Simulation summary

When Al4SiO8 (mullite, Pbam) is measured, the band gap is 7.7 eV (single crystal, 2:1-mullite). At the GW (G0W0@r2SCAN) level, Al4SiO8 in C2/m shows a calculated smallest valence-to-conduction band separation at the same k-point of 8.22 eV, a QP weight at the VBM of 0.81 and a QP weight at the CBM of 0.86.
At the DFT-HSE06 level, C19H13CoNO5 in C2/c shows a calculated smallest valence-to-conduction band separation at the same k-point of 2.94 eV.
According to DFT-r2SCAN, K2Sn(BO3)2 in R-3m has a calculated smallest valence-to-conduction band separation at the same k-point of 3.17 eV and a calculated band-gap energy (incl. SOC) of 3.17 eV.
According to DFT-HSE06, Cs3OBr in P63/mmc has a calculated smallest valence-to-conduction band separation at the same k-point of 3.01 eV and a calculated band-gap energy (incl. SOC) of 3.00 eV.
According to DFT-HSE06, RhTeAt in C2/m has a calculated smallest valence-to-conduction band separation at the same k-point of 0.79 eV and a calculated band-gap energy (incl. SOC) of 0.00 eV.
At the DFT-HSE06 level, CsScInCl6 in P312 shows a calculated smallest valence-to-conduction band separation at the same k-point of 1.09 eV.
According to DFT-HSE06, CoSb2-type iridium pernitride has a calculated smallest valence-to-conduction band separation at the same k-point of 1.75 eV, a calculated band-gap energy (incl. SOC) of 1.10 eV and a calculated SOC-corrected minimum direct gap of 1.73 eV.
According to DFT-HSE06, Sb2OSeS in C2/m has a calculated smallest valence-to-conduction band separation at the same k-point of 1.64 eV, a calculated band-gap energy (incl. SOC) of 1.57 eV and a calculated SOC-corrected minimum direct gap of 1.57 eV.
According to DFT-HSE06, Rb2NaNiF6 in I4/mmm has a calculated smallest valence-to-conduction band separation at the same k-point of 2.79 eV.
At the DFT-HSE06 level, Y5AgS8 in I-4 shows a calculated smallest valence-to-conduction band separation at the same k-point of 2.92 eV and a calculated band-gap energy (incl. SOC) of 2.55 eV.
According to DFT-r2SCAN, Ag2Cr3NbS8 in P2/m has a calculated smallest valence-to-conduction band separation at the same k-point of 0.46 eV.
According to DFT-HSE06, TlPbCeCl6 in P-31c has a calculated smallest valence-to-conduction band separation at the same k-point of 4.83 eV.